First-principles data

cubic LuNaK2F6 in Fm-3m, no. 225 | r²SCAN | fluorine 2p occupation number per atom 5.7 | fluorine 2p band centre (filled states only, valence band top at zero) -2.11 eV
tetragonal V4Ag2SrO12 in P4/nbm, no. 125 | r²SCAN | effective mass of electrons in the (001) plane 14 m_0 | me* along c 7.8 m_0